Ru substituting for Al at the (112)[1-10] symmetric tilt grain boundary in θ-CuAl2, one solute atom per 0.83 nm² by r2SCAN (remark: not checked against measurements; a lower, rearranged form isn't counted) -> segregation energy from a substitutional site in bulk CuAl2 (negative if bound) (most stable site) -1.05 eV